Calculations on tetragonal AuIn$_{2}$PSe$_{2}$ (space group I-4m2) with r2SCAN+rVV10 yield a mass density of 6.39 g/cc, an E$_{hull}$ (compound itself excluded from the hull) of 144 meV atom⁻¹, a cohesive energy of the solid of 3.34 eV/atom and a density of states at the Fermi level of 0.01 per eV per atom.